First-principles data

Task: estimate the r²SCAN+D3(BJ) result for Hf2TiSSe5 (space group P3m1) (+0.5% biaxial strain in the (0001) plane).
Answer: elastic strain energy 0.434 meV per atom and average in-plane stress (σ_xx + σ_yy)/2 (tensile > 0) 0.744 GPa